Simulation summary

crystal  case  theory  remark  result
double-layer WSSe with AbA BcB stacking order and Se-terminated outer surfaces (planes Se, W, S, S, W, Se)  ε_biaxial = +2%, registry given bottom first, anions in caps  optB86b-vdW  not checked against measurements  electrostatic potential step Δφ across the slab (vacuum above minus below) -74.1 mV; interlayer shear mode of rigid layers 16.4 1/cm; interlayer breathing frequency ωLB in the rigid-layer model 27.8 1/cm; energy splitting of the two highest occupied bands at K 79 meV; difference in mean electrostatic potential at the atomic sites (upper layer minus lower) -73.6 mV
bilayer of SnSSe (Se-Sn-S from the bottom) on ZrS2 in AbC CaB stacking  stacking sequence read from the bottom up, capital letters denote anions, lattice-matched by strain  optB86b-vdW  not checked against measurements  electrostatic potential step Δφ across the slab (vacuum above minus below) -175.8 mV
bilayer of H-MoSeTe (Se-Mo-Te from the bottom) on H-MoSeTe (Te-Mo-Se from the bottom) in AbA BcB stacking  site order: bottom to top, uppercase = anion  rev-vdW-DF2  not checked against measurements  electrostatic potential step Δφ across the slab (vacuum above minus below) -75.4 mV; interlayer shear mode of rigid layers 17.4 1/cm; interlayer breathing frequency ωLB in the rigid-layer model 28.7 1/cm; energy splitting of the two highest occupied bands at K 77 meV; difference in mean electrostatic potential at the atomic sites (upper layer minus lower) -73.5 mV
parallel bilayer of GaSe-type AlS on PtS2 midway between AbC AbbA and AbC BccB stacking  stacking sequence read from the bottom up, capital letters denote anions, lattice-matched by strain  HSE06-D3(BJ) on r2SCAN+rVV10 geometries  not checked against measurements  electrostatic potential step Δφ across the slab (vacuum above minus below) 99.2 mV